Simulation summary

crystal & space group & functional & remark & ΔE_f [eV per atom] \\
\hline
nickel monogermanide & No. 59 & PET-OMat-S (machine-learned potential) & - & -0.2 \\
Na2SnCSbO7 & No. 11 & LDA & doubtful: it includes the strain energy of another functional's geometry & -1.7 \\